Simulation summary

YZn3 in Pnma, (001) surface, 5.0 Å film by GGA-PBEsol → electron work function 3.31 eV
Ti₂ZrMoC₄ in R3m, (112̄0) slab, film thickness 7.8 Å by GGA-PBEsol → electron work function 3.81 eV
AuCu₂SiS₄ in I4̄2m, (100) slab, film thickness 8.0 Å by r²SCAN+SOC → electron work function 6.24 eV
CaZn₄Al₂ in I4/mmm, (101) slab, film thickness 12.3 Å by vdW-DF3-opt2 → electron work function 4.56 eV